Calculated properties

We ran SevenNet-l3i5 (machine-learned potential) on Sc3Rh2Ag3 (P-62m) and found that its C44 is 19.02 GPa, its Voigt-Reuss-Hill Poisson ratio ν_VRH is 0.381, its longitudinal wave speed cL in a polycrystal is 4.284 km/s, its shear sound speed (polycrystalline) is 1.878 km/s and its Debye temperature ΘD from the average sound velocity is 237.0 K.

We ran PET-MAD-S 1.6+D3(BJ) (machine-learned potential) on Zn2Hg4SSe5 (P3m1) and found that its C44 is 13.90 GPa, its Voigt-Reuss-Hill Poisson ratio ν_VRH is 0.360, its longitudinal wave speed cL in a polycrystal is 3.257 km/s, its shear sound speed (polycrystalline) is 1.522 km/s and its Debye temperature ΘD from the average sound velocity is 171.6 K.

When CrNb2CN2 (P-3m1) is calculated with MACE-MPA-0 (machine-learned potential), the C44 is 135.5 GPa, the Voigt-Reuss-Hill Poisson ratio ν_VRH is 0.296, the longitudinal wave speed cL in a polycrystal is 7.274 km/s, the shear sound speed (polycrystalline) is 3.914 km/s and the Debye temperature ΘD from the average sound velocity is 600.3 K.

We ran SevenNet-l3i5 (machine-learned potential) on La4Pd5In (P4/mmm) and found that its C44 is 3.20 GPa, its Voigt-Reuss-Hill Poisson ratio ν_VRH is 0.446, its longitudinal wave speed cL in a polycrystal is 3.059 km/s, its shear sound speed (polycrystalline) is 0.954 km/s and its Debye temperature ΘD from the average sound velocity is 112.8 K.

We ran DFT (r2SCAN) on Ir3Ge (Pm-3m) (with the lattice vectors of Ni3Ge) and found that its C44 is 439.2 GPa, its Voigt-Reuss-Hill Poisson ratio ν_VRH is 0.354, its longitudinal wave speed cL in a polycrystal is 7.370 km/s, its shear sound speed (polycrystalline) is 3.504 km/s and its Debye temperature ΘD from the average sound velocity is 527.4 K.

We ran PET-OMat-S (machine-learned potential) on Ti2Co2Pd2GaAl (P-4m2) and found that its C44 is 77.33 GPa, its Voigt-Reuss-Hill Poisson ratio ν_VRH is 0.399, its longitudinal wave speed cL in a polycrystal is 4.987 km/s, its shear sound speed (polycrystalline) is 2.045 km/s and its Debye temperature ΘD from the average sound velocity is 285.8 K.

We ran DFT (r2SCAN) on LiRuNiGa (F-43m) and found that its C44 is 91.26 GPa, its Voigt-Reuss-Hill Poisson ratio ν_VRH is 0.314, its longitudinal wave speed cL in a polycrystal is 5.567 km/s, its shear sound speed (polycrystalline) is 2.900 km/s and its Debye temperature ΘD from the average sound velocity is 420.6 K.

When Cs2NaNbOF5 (I4mm) is calculated with SevenNet-0 (machine-learned potential), the C44 is 19.40 GPa, the Voigt-Reuss-Hill Poisson ratio ν_VRH is 0.306, the longitudinal wave speed cL in a polycrystal is 3.638 km/s, the shear sound speed (polycrystalline) is 1.922 km/s and the Debye temperature ΘD from the average sound velocity is 243.3 K.